DFT results

monoclinic Ta2FeBiO8 in Cm by DFT-PBEsol => lattice constant a 12.70 Å, lattice parameter b 3.859 Å, c 6.214 Å, ρ 8.231 g cm⁻³, mean NN distance 1.985 Å, lattice parameter β (conventional cell) 90.56 °
monoclinic Cu7InO4 in C2/m, -2% biaxial strain in the (001) plane by LDA+U => calculated minimum direct band gap 0.729 eV
monoclinic ZnCd5S5Se in P2, +1.5% uniaxial strain along [001] by DFT (LDA) => electron band mass 0.09 mₑ
rhombohedral ZnAu in R-3m by PBE+SOC => density of states within about 0.2 eV of the Fermi energy 0.307 states/eV per atom
GeBi2S2Te2, two-dimensional crystal, +1.6% uniaxial strain in its plane, at right angles to a shortest lattice vector by DFT-HSE06 => calculated band-gap energy 1.20 eV
trigonal Co6TiGe3Si3 in P3m1, -2% biaxial strain in the (0001) plane by DFT-PBEsol => net magnetic moment μ 0.03 μ_B/atom
Co3Sn2 in R-3m by DFT-r2SCAN => density of states within about 0.2 eV of the Fermi energy 0.652 states/eV per atom, near-EF spin polarization -44.42 %, largest on-site spin moment 1.427 μ_B
tetragonal SnZrPb2O6 in P4mm by DFT-PBEsol => electron band mass 0.37 mₑ
orthorhombic NbAlO4 in Cmmm, -1% biaxial strain in the (001) plane by DFT-PBE => cell volume per atom 10.4 Å^3/atom
hexagonal FeBaO3 in P63/mmc by DFT-PBEsol => ρ 6.120 g cm⁻³, mean NN distance 2.068 Å, lattice constant a 5.640 Å, c 4.751 Å, Fe-site bond length averaged over the 6 nearest neighbours 1.878 Å; vs observed: FeBaO3 (perovskite type): density 6.303 g/cm³ (X-ray cell volume)
NaMoSe3 in Pm-3m by DFT (LDA) => Poisson's ratio (Hill) 0.365, speed of sound (longitudinal, polycrystalline) 4.709 km/s, shear sound speed (polycrystalline) 2.168 km/s, elastic-constant Debye temperature TD 253.3 K
YLu3Ni4Sb4 in P-43m, at 12 GPa by MACE-MPA-0 (machine-learned potential) => cell volume per atom 18.9 Å^3/atom